Task: estimate the r2SCAN meta-GGA result for Pd₁₂AgSn₃ (P4/mmm, No. 123).
Answer: mean ε2 over 800–2500 nm (interband only, no Drude term) 51

Q: What does r2SCAN meta-GGA give for Ta₅Sn₂Si (I4/mcm, No. 140)?
A: The worst-axis ρ_0λ is 26.4 ×10⁻¹⁶ Ω m².